Computed values

At the DFT (r2SCAN) level, Ti3VMo [R3m] shows an elastic shear modulus of 45 GPa and an elastic modulus of 121 GPa.
According to r2SCAN+rVV10, Ti4NbTe8 [Cm] has a mass per unit volume of 6.45 g cm⁻³, a formation energy with respect to competing phases of 16 meV per atom, a cohesive energy of the solid of 4.37 eV atom⁻¹ and a density of states at the Fermi level of 0.33 per eV per atom.
At the DFT (r2SCAN) level, the (111) surface of Ni3Cu [I4/mmm] shows an electron work function of 4.60 eV.
At the DFT (r2SCAN) level, MnPd4 [I4/m] shows a net magnetic moment μ of 0.00 μB per atom.
According to hybrid DFT (HSE06), Mg5P8 [C2/m] has a calculated E_gap of 1.16 eV.
According to DFT (r2SCAN), PbSiO4 [I-4] has a bulk elastic modulus of 20 GPa.
At the DFT (r2SCAN) level, Ca2AuSi2 [C2/m] shows an elastic shear modulus of 34 GPa and an elastic modulus of 81 GPa.
According to hybrid DFT (HSE06), Sr4V4O11 [Pm] has a calculated E_gap of 1.96 eV.
According to PBEsol+DMFT at 600 K with a fixed double counting, paramagnetic, Fe5Co4 [I4/mmm] (double counting: fixed, bands: pbesol, kelvin: 600) has a band gap of the paramagnetic state from DMFT of 0.0 eV, a largest persistent on-site moment along one axis in the paramagnetic DMFT solution of 2.40 μ_B and a maximum instantaneous local moment along a single axis (DMFT) of 2.67 μ_B.
According to PBEsol+DMFT at 600 K with a fixed double counting, paramagnetic, Cs2CoSe2 [Ibam] has a band gap of the paramagnetic state from DMFT of 0.3 eV, a maximum instantaneous local moment along a single axis (DMFT) of 2.37 μ_B and a largest persistent on-site moment along one axis in the paramagnetic DMFT solution of 2.27 μ_B.
According to DFT (r2SCAN), Ti5MoN6 [P6_3/mmc] has a net magnetic moment μ of 0.00 μB per atom.
At the DFT (r2SCAN) level, MoNiP8(0001) surface [P-31c] (ISPIN = 1) shows an electron work function of 4.70 eV.